DFT results

Formula	Symmetry	Method	Volume per atom [Å³/atom]
Ag2AuF	R3m	DFT-r2SCAN	16